First-principles data

According to r2SCAN, As on Si's site in alpha-quartz SiO2 in P3221 (charge -1, atom: O with 1 Si at 1.57 Å and 1 As at 1.94 Å, 1.9 Å from the defect) has a net Bader charge on O in the ground state of -1.49 e and a Bader charge difference Δq of O (defective minus pristine crystal) of 0.13 e.